Simulation summary

- Ca₂Cd₂SiGe (space group Imma, orthorhombic): AM05 (remark: doubtful) near-Fermi-level density of states (DOS, window half-width ≈ 0.4 eV) 0.259 states/eV per atom
- Zr₃Al₃Si₂C₄ (space group P3̄m1, trigonal): r2SCAN near-Fermi-level density of states (DOS, window half-width ≈ 0.4 eV) 0.235 states/eV per atom